Computed values

crystal, case, method, remark, spin-up minus spin-down s-electron count in the atomic PAW sphere [electrons], p-orbital spin population in the atom's PAW sphere [electrons], d-orbital spin population in the atom's PAW sphere [electrons]
amorphous InGaZnO4 generated with a cooling rate of 3 K/ps, "In atom (neighbours O at 2.05, 2.06, 2.13, 2.18 and 2.30 Å; nearest metal Zn at 3.12 Å; 4.36 Å from the defect) at interstitial H (charge 0; as H on metal; nearest metals Zn at 1.8 Å, Zn at 1.9 Å, Ga at 2.5 Å, Zn at 2.8 Å and Ga at 3.2 Å)", LAK on r2SCAN geometries, a learned potential made the glass; the structure isn't a minimum in HSE06; this form is never the stable one in HSE06, -0.003, 0.001, 0.002